Calculated properties

| Formula | Space group | Theory | Result |
|---|---|---|---|
| monoclinic MnSc2GeSi | #12 | r²SCAN | formation enthalpy -0.78 eV atom⁻¹ |
| Ni21Sn2B6 | Fm-3m | r²SCAN | net μ_spin (SOC) 1.70 μB per formula unit |